First-principles data

indium(II) sulfide [Pnnm] by HSE06 with spin-orbit coupling where it matters, at 300 K -> HSE06 hole DOS mass 1.37 m₀